First-principles data

[r2SCAN meta-GGA] tetragonal tantalum nitride (I41md), evaluated at temperature T = 300 K: frequency below which phonons contribute 50% of κL in 100 nm grains = 174 cm^-1, frequency below which phonons contribute 90% of κL in 100 nm grains = 229 cm^-1
[r2SCAN meta-GGA] hexagonal BaHfO9Si3 (P-6c2), evaluated at temperature T = 300 K: frequency below which phonons contribute 50% of κL in 100 nm grains = 71 cm^-1, frequency below which phonons contribute 90% of κL in 100 nm grains = 347 cm^-1
[r2SCAN meta-GGA] monoclinic AlGaLa2O6 (C2/m), evaluated at temperature T = 300 K: frequency below which phonons contribute 50% of κL in 100 nm grains = 110 cm^-1, frequency below which phonons contribute 90% of κL in 100 nm grains = 456 cm^-1
[r2SCAN+U] triclinic FeMn2O6W (P1), evaluated at temperature T = 300 K: frequency below which phonons contribute 50% of κL in 100 nm grains = 64 cm^-1, frequency below which phonons contribute 90% of κL in 100 nm grains = 203 cm^-1